Crystal & Symmetry & Theory & Atomic volume [Å^3/atom] \\
\hline
CoSr$_3$C$_3$P$_2$N & No. 6 & SevenNet-l3i5 (machine-learned potential) & 22.3 \\